DFT results

DFT-PBEsol predicts that the band of the Mo-S stretch of SH bonded to Mo (mixed with the Mo-Cl stretch of Cl bonded to Mo; one mode per cell) at the reacting site after the step O-MoCl4* + H2S → O-MoCl3(SH)* + HCl (earlier: MoCl5 binds at O-H and loses Cl as HCl) on α-cristobalite SiO2(101) surface with 4.9 single silanol groups per nm² (1.6 nm² per periodic cell) (remark: not checked against measurements; the product may have lower forms) has an infrared intensity (per cell, field normal to the surface) of 1.3 km/mol.